Simulation summary

- AuPt$_3$ (No. 15), neutral Pt-on-Au antisite defect, 32-site supercell, μ_Pt at the Pt-rich limit: PET-OMAD-S (machine-learned potential) ΔE$_f$ 0.1 eV
- Cu$_6$PtRh (No. 187), neutral Pt-on-Cu antisite defect (site 1 of 2), supercell size: 24 atoms, reference: pure elements: PET-MAD-S 1.6 (machine-learned potential) ΔE$_f$ -0.1 eV
- GaP, neutral Ga-on-P antisite defect, 32-site supercell, μ_P at the P-rich limit: DFT-r2SCAN ΔE$_f$ 4.1 eV
- Zr$_3$Si$_3$N$_8$ (No. 146), neutral N-site vacancy (next to 2 Si), supercell size: 28 atoms, reference: pure elements: PET-OMat-S (machine-learned potential) ΔE$_f$ 3.4 eV
- Mo2S3Se (P3m1), neutral S interstitial, 24-atom cell, from the pure elements: PET-OMat-S (machine-learned potential) (remark: doubtful: it includes the strain energy of another functional's geometry) ΔE$_f$ 3.4 eV
- GdSb (No. 225), neutral Gd self-interstitial, 32-site supercell, μ_Sb at the Sb-rich limit: DFT-PBEsol ΔE$_f$ 5.5 eV
- Sn2S3Te (P3m1), neutral S vacancy (site 2 of 3), 24-atom cell, from the pure elements: PBE+D3(BJ) ΔE$_f$ 1.8 eV
- SnSi$_5$Ge$_5$C (No. 6), neutral Ge self-interstitial, supercell size: 24 atoms, reference: pure elements: PET-OMat-S (machine-learned potential) ΔE$_f$ 0.9 eV
- Ag$_4$SrAsSb (No. 160), neutral Ag-on-As antisite defect, supercell size: 28 atoms, reference: pure elements: PET-MAD-S 1.6 (machine-learned potential) ΔE$_f$ 1.2 eV
- TaHfSe$_3$Te (No. 6), neutral Se-site vacancy (site 3 of 6), supercell size: 24 atoms, reference: pure elements: r2SCAN+D3(BJ) ΔE$_f$ 3.2 eV
- HgCdSTe (No. 156), neutral S-site vacancy, supercell size: 36 atoms, reference: pure elements: DFT-PBE (remark: doubtful) ΔE$_f$ 1.9 eV
- GaCsS$_2$-mC16 (No. 15), neutral Cs-site vacancy, supercell size: 32 atoms, reference: pure elements: MACE-MPA-0 (machine-learned potential) ΔE$_f$ 2.6 eV
- anti-rutile Ti$_2$N, neutral interstitial O atom, 24-site supercell, μ_N at the N-rich limit: SevenNet-l3i5 (machine-learned potential) ΔE$_f$ -4.1 eV
- InAg$_4$Y (No. 216), neutral Ag-on-Y antisite defect, supercell size: 24 atoms, reference: pure elements: PW91 (remark: doubtful: it includes the strain energy of another functional's geometry) ΔE$_f$ 2.0 eV
- alpha′-Ag3In (Pm-3m), neutral O interstitial, 32-atom cell, Ag-rich: MACE-MPA-0 (machine-learned potential) ΔE$_f$ -0.7 eV
- willemite-II Si$_3$N$_4$, neutral Si-site vacancy, 28-site supercell, μ_N at the N-rich limit: DFT (LDA) ΔE$_f$ 8.2 eV
- In$_{2}$GaAlO$_{6}$ (P$\bar{6}$m2), neutral Ga-on-In antisite, supercell size: 30 atoms, reference: pure elements: SevenNet-0 (machine-learned potential) ΔE$_f$ -0.4 eV
- ZnCdTe$_2$ (No. 115), neutral Te-on-Cd antisite defect, supercell size: 32 atoms, reference: pure elements: DFT-r2SCAN ΔE$_f$ 2.6 eV
- Sr2MnO4 (I4/mmm), neutral O interstitial, 28-atom cell, from the pure elements: DFT-PBE (remark: doubtful: it includes the strain energy of another functional's geometry) ΔE$_f$ 1.5 eV
- CoAl (P4/mmm), neutral Al vacancy, under -0.5% of biaxial strain in the (001) plane, 32-atom cell, Al-rich: PET-OMat-S (machine-learned potential) ΔE$_f$ 3.1 eV
- Ni$_2$LaP$_2$ (No. 139), neutral P-site vacancy, supercell size: 25 atoms, reference: pure elements: rSCAN (remark: doubtful: it includes the strain energy of another functional's geometry) ΔE$_f$ 2.4 eV
- MoWS$_2$Te$_2$ (No. 187), neutral W-on-Te antisite defect, supercell size: 24 atoms, reference: pure elements: rVV10 ΔE$_f$ 3.9 eV
- Ru$_3$ThB$_2$ (No. 191), neutral Ru-on-B antisite defect, supercell size: 36 atoms, reference: pure elements: r2SCAN+D3(BJ)-ATM (remark: doubtful: it includes the strain energy of another functional's geometry) ΔE$_f$ 4.0 eV
- bct C (No. 139), neutral interstitial F atom, supercell size: 32 atoms, reference: pure elements: DFT (LDA) ΔE$_f$ 7.0 eV
- CrMo$_2$WN$_4$ (No. 156), neutral Mo-site vacancy (site 2 of 2), supercell size: 32 atoms, reference: pure elements: DFT-r2SCAN (remark: doubtful: it includes the strain energy of another functional's geometry) ΔE$_f$ 0.4 eV
- SnPtS2Se2 (P2/m), neutral Sn vacancy, 24-atom cell, from the pure elements: DFT-PBE (remark: doubtful: it includes the strain energy of another functional's geometry) ΔE$_f$ 3.4 eV
- Al2SeS (P-6m2), neutral S interstitial, 72-atom cell, from the pure elements: MACE-MPA-0+D3(BJ) (machine-learned potential) ΔE$_f$ -1.2 eV
- ZrGeSb (No. 129), neutral Zr-site vacancy, supercell size: 24 atoms, reference: pure elements: PW91 (remark: doubtful: it includes the strain energy of another functional's geometry) ΔE$_f$ 3.6 eV
- Sn$_3$SiGe$_4$ (No. 8), neutral Sn-site vacancy (site 3 of 3), supercell size: 32 atoms, reference: pure elements: DFT-PBE ΔE$_f$ 1.4 eV
- SnGe3Si3 (Imm2), neutral Sn vacancy (next to 2 Ge and 2 Si), 28-atom cell, from the pure elements: DFT (LDA) ΔE$_f$ 2.7 eV
- TaC (No. 139), neutral interstitial O atom, referenced to the elemental phases, 32 atoms per supercell, biaxial ε$_∥$ = -2% in (001): MACE-MPA-0 (machine-learned potential) ΔE$_f$ 3.1 eV
- GeSi$_7$ (No. 160), neutral interstitial Li atom, in-plane biaxial strain of +1%, (0001) orientation (pseudocubic {111}), 32-atom simulation cell, elemental phases as reference: DFT (LDA) ΔE$_f$ 0.0 eV